When the coincidence interface of Rh(111) with N-terminated WC-type TaN(0001) (16:13 surface unit cells, twist angle 13.9°, in-plane strain in TaN of 1.5% and 1.5%) is calculated with RPBE (remark: not checked against measurements; an idealized interface), the work of cleaving inside the Rh, leaving its interfacial layer attached is 3.53 J/m².